Calculated properties

gas-phase addition pathway from MoO$_2$Cl$_2$ + HF to MoO(OH)Cl$_2$F / ωB97X-D3(BJ) / Hirshfeld charge on Mo in the product 0.94 e